Simulation summary

We ran rev-vdW-DF2 on AlCl adsorbed on Pt(111) (surface cell area 1.29 nm²) and found that its work function (0.8 per nm²) is 6.04 eV, its mean Bader charge per adsorbate (0.8 per nm²) is 1.34 e, its work function (3.1 per nm²) is 6.15 eV, its mean Bader charge per adsorbate (3.1 per nm²) is 1.35 e, its work function (4.7 per nm²) is 6.18 eV and its mean Bader charge per adsorbate (4.7 per nm²) is 1.35 e.
We ran HSE06-D3(BJ)//r2SCAN+rVV10 on the reaction O-H* + RuCp2 → O-Ru(C5H5)* + CpH (first ligand exchange) on hydroxylated α-Al2O3(0001), with 15.3 bridging OH per nm² (1.37 nm² cell) (remark: r2SCAN+rVV10 missed its lab check on barriers; a lower path may exist; includes a rearrangement after desorption) and found that its overall barrier (largest rise from any state to a later one, desorption included) is 3.77 eV.
When gaseous Sn(OtBu) (name: (tert-butoxo)tin) is calculated with ωB97M-V//ωB97X-D3(BJ), the Sn 5p share of the extra electron's orbital in the relaxed anion is 92 %, the O 2p share of the extra electron's orbital in the relaxed anion is 6 % and the root-mean-square radius of the extra electron's orbital in the relaxed anion is 2.2 Å.
We ran r2SCAN+rVV10//rev-vdW-DF2 on the surface reaction of acac ligands with adsorbed N2H4 to adsorbed Hacac and NH2NH on Ru(0001) (Hacac: acetylacetone (enol), acac: acetylacetonate) (remark: not checked against measurements) and found that its reaction energy (each species adsorbed separately) is -0.14 eV.
We ran r2SCAN+rVV10 on rescaled PBEsol geometries on the (2 2 -1) surface of MoSi2 (C11b structure, unreconstructed, vicinal to (110), third lowest-energy edge termination in PBEsol at midway chemical potentials, whose least coordinated atom is Mo with 5 neighbours, with 1 fewer Si atom per period than the crystal and its terraces would have) (remark: not checked against measurements; run without spin, though a magnetic state lies lower) and found that its surface energy (chemical potentials midway between the pure elements' limits) is 2.86 J/m².
We ran rev-vdW-DF2 on a 5-layer stack of WSe2 in AbA CaC BcB CbC BcB stacking (stacking order: bottom → top, anions: uppercase) (remark: not checked against measurements) and found that its spacing between the facing atomic planes of layers 1 and 2 (from the bottom) is 3.186 Å, its spacing between the facing atomic planes of layers 2 and 3 (from the bottom) is 3.187 Å, its spacing between the facing atomic planes of layers 3 and 4 (from the bottom) is 3.179 Å and its spacing between the facing atomic planes of layers 4 and 5 (from the bottom) is 3.178 Å.
We ran rev-vdW-DF2 on SiH3SiH2 adsorbed on Co/Si-terminated CoSi(100) precovered with 12.8 Si per nm² (1.17 nm² cell) and found that its shortest bond from adsorbate Si to surface Si is 2.36 Å, its Si-H bond length within the adsorbate is 1.50 Å and its Si-Si bond length within the adsorbate is 2.35 Å.
We ran DLPNO-CCSD(T)/CBS//B3LYP-D4 plus ωB97M-V/SMD solvation on aqueous-phase Si–N bond breaking by HF in silicon nitride modeled by the Si(NHSiH3)2F-NHSiH3 cluster (associative attack at 1 molar etchant, with 3 more water molecules included explicitly) (remark: this method missed its lab check) and found that its Gibbs energy of the reactant complex relative to the separated reactants (25 °C) is 34.0 kJ/mol, its Gibbs energy of the first transition state relative to the separated reactants (Si-F forms and 2 H transfers, 25 °C) is 57.2 kJ/mol, its Gibbs energy of the first intermediate relative to the separated reactants (adduct, 25 °C) is 40.0 kJ/mol, its Gibbs energy of the second intermediate relative to the separated reactants (adduct, 25 °C) is -6.2 kJ/mol, its Gibbs energy of the third transition state relative to the separated reactants (Si-N breaks, 25 °C) is 3.5 kJ/mol and its Gibbs energy of the product complex relative to the separated reactants (25 °C) is -22.9 kJ/mol.
We ran DD-RSH-CAM + a hydrogenic model with r2SCAN's band mass on the Mg_Sb defect in α-antimony telluride (remark: an unsure finite-size correction; spin-orbit coupling matters here, and is left out; this method missed its lab check) and found that its transition level above valence band (0/-1) is 0.00 eV and its transition level below conduction band (0/-1) is 0.28 eV.
We ran hybrid DFT (HSE06) on the Ge_i defect in zinc-blende SiGe (alloy with ordered site occupancies, energetically preferred defect structure taken separately for each charge) (remark: not checked against measurements) and found that its relaxation volume (charge +2, Fermi level at the valence band top) is 20.1 Å³, its relaxation volume (charge +2, Fermi level at the conduction band bottom) is 14.5 Å³, its slope of the formation energy with tensile biaxial strain in the (001) plane (charge +2, Fermi level at the valence band top) is -138 meV/% and its slope of the formation energy with tensile strain under uniaxial stress along [110] (charge +2, Fermi level at the valence band top) is -66 meV/%.
When an In atom (neighbours O at 2.07, 2.09, 2.11, 2.18 and 2.21 Å; nearest metal In at 3.17 Å; 2.94 Å from the defect) at interstitial H (charge +1; as a hydroxyl; nearest metals Zn at 2.2 Å, Ga at 2.5 Å, In at 2.6 Å, In at 2.9 Å and In at 2.9 Å) in amorphous In-Ga-Zn-O (In:Ga:Zn = 3:1:2) is calculated with HSE06 on r2SCAN geometries (remark: such values missed their lab check, which had only other elements; a learned potential made the glass), the quadrupole coupling C_Q of ¹¹⁵In is 282 MHz and the field-gradient asymmetry η is 0.43.
When the H_i defect in trimolybdenum silicide (Mo3Si) (Pm-3n) (additional low-energy H_i geometry, neighbors Mo ×3 and Si ×1, nearest perfect-crystal Si site 1.75 Å away) is calculated with DFT (r2SCAN), the shortest H-Mo distance is 1.82 Å and the shortest H-Si distance is 1.87 Å.
We ran harmonic transition-state theory on rev-vdW-DF2 on the reaction Cu(acac)* → Cu* + acac* on Al-terminated θ-CuAl2(001) (acac: acetylacetonate) (remark: this method missed its lab check on barriers; the surface itself rearranges; the saddle has no imaginary mode on a rigid slab) and found that its log10 of the forward rate constant in s⁻¹ (200 °C) is 10.2, its log10 of the forward rate constant in s⁻¹ (300 °C) is 10.6, its log10 of the forward rate constant in s⁻¹ (400 °C) is 11.0 and its log10 of the backward rate constant in s⁻¹ (300 °C, per site at unit coverages) is 8.3.
We ran r2SCAN + Boltzmann transport with a constant mean free path on Pt5TlSi (P4/mmm) (r2SCAN structure) (remark: this method missed its lab check) and found that its ordinary weak-field Hall coefficient at 295 K (negative if electron-like) (field along a) is 6.43 ×10⁻¹⁰ m³/C, its ordinary weak-field Hall coefficient at 295 K (negative if electron-like) (field along c) is 2.38 ×10⁻¹⁰ m³/C and its ordinary weak-field Hall coefficient at 295 K (negative if electron-like) (averaged over directions) is 5.08 ×10⁻¹⁰ m³/C.
We ran transition-state theory on r2SCAN+rVV10 on the reaction O-H* + Mo(PhEt)2 → O-Mo(PhEt)(PhEt·H)* (Mo(PhEt)2 = bis(ethylbenzene)molybdenum) on a-Ta2O5 (4.7 OH/nm²) (1.27 nm² supercell, gas pressure 10 Pa) (remark: this method missed its lab check on sticking probabilities; a lower path may exist; crowded by its periodic images; one patch of a glass that a learned potential made; the slab has a lower form) and found that its Arrhenius activation energy of the reaction from the adsorbed state (250 °C) is 1.24 eV, its log10 of the prefactor of the reaction from the adsorbed state in s⁻¹ (250 °C) is 12.5, its log10 of the rate constant of the reaction from the adsorbed state in s⁻¹ (250 °C) is 0.6 and its log10 of the forward rate per site in s⁻¹, ignoring the reverse reaction (250 °C) is -1.5.
We ran HSE06 on r2SCAN geometries on an H atom (neighbours Zn at 1.73 Å (which has 3 O), In at 2.06 Å (5 O), In at 2.29 Å (5 O); nearest O at 2.72 and 2.76 Å) at an O vacancy holding one H (charge -1; as H on metal; the missing O was bonded to 2 In and 2 Zn; nearest metals Zn at 1.8 Å, In at 2.1 Å, Zn at 2.1 Å, In at 2.4 Å and Ga at 3.3 Å) in amorphous InGaZnO4 generated with a cooling rate of 270 K/ps (remark: such values missed their lab check, which had only other elements; a learned potential made the glass; it may ionize in a larger cell; metals trap two of the electrons, and in HSE06 such forms are almost never as stable as charge +1) and found that its quadrupole coupling C_Q of ²H is 0.040 MHz and its field-gradient asymmetry η is 0.70.
When an isolated system of one neutral magnesium atom and one neutral scandium atom (lowest state found, referenced to the free atoms) is calculated with scalar-relativistic PBE0 (remark: not checked against measurements), the interaction energy (1 Å apart) is 71.25 eV, the interaction energy (1.1 Å apart) is 48.38 eV, the interaction energy (1.2 Å apart) is 32.60 eV, the interaction energy (1.3 Å apart) is 22.34 eV, the interaction energy (1.4 Å apart) is 15.71 eV and the interaction energy (1.5 Å apart) is 11.35 eV.
When Zr2Al4C5 (zirconium aluminum carbide) (R-3m) (r2SCAN lattice parameters and atomic positions) is calculated with DFT-PBEsol, the product ρλ of resistivity and mean free path (constant mean free path, along a) is 25.2 ×10⁻¹⁶ Ω m², the product ρλ of resistivity and mean free path (constant mean free path, along c) is 130 ×10⁻¹⁶ Ω m² and the product ρλ of resistivity and mean free path (constant mean free path, from the conductivity's mean over directions) is 34.5 ×10⁻¹⁶ Ω m².
We ran PBEsol on HSE06 geometries on the Li_Ga defect in alpha-gallium nitride (charge 0, spin 1, about Cs symmetry, nucleus: Ga with 4 N at 1.89 to 1.97 Å, 3.86 Å from the atom with the most spin, mean of 2 alike) and found that its quadrupole coupling eQVzz/h of ⁶⁹Ga is -16.8 MHz and its net spin on the atom (in its Voronoi cell) is -0.001 electrons.
We ran transition-state theory on optB88-vdW//r2SCAN+rVV10 on tetrakis(ethylmethylamido)hafnium adsorbed on a full inhibitor layer of butylphosphonic acid (bound by BuPO3H2 + OH* → PC4H10O3* + H2O; 3.3 per nm²), less one molecule per cell, on a-HfO2 (6.7 OH/nm²) (1.19 nm² supercell, gas pressure 10 Pa) (remark: not checked against measurements; one patch of a glass that a learned potential made; with estimated vibrations) and found that its log10 of the equilibrium fractional coverage by the intact molecule, ignoring reactions (250 °C) is -0.3.
We ran transition-state theory on HSE06-D3(BJ)//r2SCAN+rVV10 on the reaction O-[C4H12NSi]* + Hf(NMe2)4 → O-Hf(NMe2)3* + [C4H12NSi]NMe2 (Hf(NMe2)4 = tetrakis(dimethylamido)hafnium) at a full inhibitor layer of bis(dimethylamino)dimethylsilane (bound by SiMe2(NMe2)2 + H* → SiC4H12N* + C2H7N; 0.7 per nm²) on methylated amorphous SiO2 with 2.8 × 10¹⁴ Si-CH3/cm² and 1.4 × 10¹⁴ OH/cm² (SiOCH model) (1.45 nm² supercell, gas pressure 10 Pa) (remark: not checked against measurements; one patch of a glass that a learned potential made; the slab may have a lower form; with estimated vibrations) and found that its log10 of the rate constant of the reaction from the adsorbed state in s⁻¹ (250 °C) is -12.8.
When gaseous SiBr (name: bromosilylidyne radical) is calculated with CCSD(T)//ωB97X-D3(BJ) (remark: not checked against measurements), the vertical ionization energy is 7.38 eV, the vertical electron affinity is 1.16 eV, the adiabatic electron affinity is 1.35 eV and the anion vertical detachment energy is 1.50 eV.
We ran DFT (r2SCAN) on antipolar o-ZrO2 (Pbca) containing 12.5% Gd and 6.25% Ce on a cation basis plus compensating V_O on 3.12% of the O sublattice (stress-free, Zr26Gd4Ce2O62 SQS supercell, one configuration) (remark: not checked against measurements; the antipolar phase is strongly distorted) and found that its shortest edge of the pseudocubic cell is 5.137 Å, its middle edge of the pseudocubic cell is 5.193 Å and its longest edge of the pseudocubic cell is 5.277 Å.
When HNEt2 adsorbed on bare anatase TiO2(101) (adsorbed without dissociation, 0.86/nm²) is calculated with r2SCAN+rVV10, the deformation energy of the surface is 0.29 eV, the deformation energy of the adsorbate is 0.22 eV, the interaction energy of the deformed adsorbate and surface is -2.02 eV and the nonlocal dispersion term of the adsorption energy is -0.42 eV.
We ran optB88-vdW//r2SCAN+rVV10 on the reaction HfCp(NMe2)3 → C11H22HfN3* + H* (by C-H scission; HfCp(NMe2)3 = (cyclopentadienyl)tris(dimethylamido)hafnium) on clean (111) facet of Cu (0.88 nm² supercell) (remark: r2SCAN+rVV10 missed its lab check on barriers) and found that its transition-state energy (relative to the separated reactants) is -0.53 eV.
We ran PBEsol on r2SCAN geometries on Ti migration by the vacancy mechanism in NiSi (Pnma) (on Ni's site, paired with a vacancy of Ni, axes b < a < c, rich limits set by the pure elements or spontaneous vacancies, ignoring other compounds) (remark: the same calculation in r2SCAN missed its lab check; an upper bound; diffusion in real samples may be far faster) and found that its activation energy of diffusion with equilibrium vacancies (Ni-rich) is 4.01 eV and its activation energy of diffusion with equilibrium vacancies (Si-rich) is 2.83 eV.
When the gas-phase reaction Ir(EtCp)(cod) + H2O → Ir(OH)(cod) + EtCpH (cod: 1,5-cyclooctadiene) is calculated with CCSD(T)//PBE0-D3(BJ) (remark: not checked against measurements; the saddle lies below the separated products; the barrier from the reactants' complex may be much higher), the activation enthalpy at 298 K (one step, from separated reactants) is 128.6 kJ/mol.
We ran r2SCAN on HSE06 geometries on P_Si-N_i in 4H-silicon carbide (4H polytype, charge +1, spin 1/2, on the quasi-cubic site of Si, about C1 symmetry, nucleus: C with 1 P at 1.79 Å and 3 Si at 1.88 to 1.95 Å, 2.7 Å from the atom with the most spin) (remark: in a test radical the isotropic part was over 25% off the all-electron value) and found that its isotropic ¹³C hyperfine coupling a is 21.4 MHz and its axial ¹³C hyperfine coupling b (A∥ = a + 2b) is 3.46 MHz.
When a free-standing 1.06 nm diameter [111] nanowire of CoAl (Pm-3m) (38 atoms per repeat, as Al19Co19, 300 K, current along the wire) is calculated with DFT-PBEsol (remark: not checked against measurements), the ballistic conductance (Fermi level shifted by -0.2 eV) is 7.56 G₀, the ballistic conductance (Fermi level shifted by -0.1 eV) is 7.71 G₀, the ballistic conductance (Fermi level shifted by +0.1 eV) is 6.03 G₀ and the ballistic conductance (Fermi level shifted by +0.2 eV) is 6.09 G₀.
We ran ωB97X-D3(BJ) on gaseous PH(NMe2) (name: (dimethylamido)hydridophosphorus) and found that its P-H distance (center to ligand) is 1.419 Å, its P-N distance is 1.688 Å and its H-P-N angle is 96 degrees.
When an O atom (bonded to 3 In; 2.87 Å from the defect) at an O vacancy (charge 0; the missing O was bonded to 4 In; nearest metals In at 2.0 Å, In at 2.0 Å, In at 2.5 Å, In at 3.0 Å and Zn at 3.4 Å) in amorphous In-Ga-Zn-O (In:Ga:Zn = 10:1:1) is calculated with DFT (r2SCAN) (remark: not checked against measurements; a learned potential made the glass; it may ionize in a larger cell; with the core hole its sign may differ), the initial-state O 1s binding-energy shift (relative to its element's mean in the defect-free film) is -0.31 eV and the initial-state O 1s binding-energy shift (relative to the same atom without the defect) is 0.17 eV.
We ran DFT (LDA) on P21/c ZrO2 with 3.12% of the cations replaced by Mg, charge-balanced by O vacancies at 1.56% site concentration (coherent with the (001) plane of the polar phase at -1% biaxial strain, in its own most stable orientation, one SQS supercell (Zr31MgO63)) (remark: not checked against measurements) and found that its shortest edge of the pseudocubic cell is 4.964 Å, its middle edge of the pseudocubic cell is 5.151 Å and its longest edge of the pseudocubic cell is 5.287 Å.